## amorphous In-Ga-Zn oxide (In:Ga:Zn = 2:1:3), Ga atom (bonded to 4 O; 2.90 Å from the defect) at interstitial H (charge +1; as a hydroxyl; nearest metals Zn at 2.4 Å, Zn at 2.5 Å, Zn at 2.6 Å, Ga at 2.9 Å and Zn at 3.2 Å)
r2SCAN meta-GGA results
remark: not checked against measurements; a learned potential made the glass; includes a lasting rearrangement of the glass; without the cell's charged background, about 0.2 eV higher per unit of positive charge; with the core hole its sign may differ
initial-state Ga 1s binding-energy shift (relative to its element's mean in the defect-free film): -0.10 eV
initial-state Ga 1s binding-energy shift (relative to the same atom without the defect): 0.10 eV

## amorphous In-Ga oxide (In:Ga = 2:1), Ga atom (bonded to 5 O; 3.93 Å from the defect) at an O vacancy (charge 0; the missing O was bonded to 4 In; nearest metals In at 1.8 Å, In at 2.1 Å, In at 2.3 Å, In at 2.7 Å and Ga at 3.7 Å)
r2SCAN meta-GGA results
remark: not checked against measurements; a learned potential made the glass; with the core hole its sign may differ
initial-state Ga 1s binding-energy shift (relative to its element's mean in the defect-free film): 0.19 eV
initial-state Ga 1s binding-energy shift (relative to the same atom without the defect): 0.09 eV